Simulation summary

Formula; Symmetry; System; Theory; Shortest distance from Sn to the nearest Sn [Å]; Shortest distance from Sn to the nearest Co [Å]; Shortest distance from Sn to the nearest Si [Å]; Shortest distance from Co to the nearest Co [Å]; Shortest distance from Co to the nearest Si [Å]; Shortest distance from Si to the nearest Si [Å]
CoSi2; Fm-3m; randomly placed Sn atoms on Si sites, 2.9 per 100 lattice sites, or 4% of the Si sites; GGA-PBEsol; 2.80; 2.42; 2.70; 3.52; 2.22; 2.54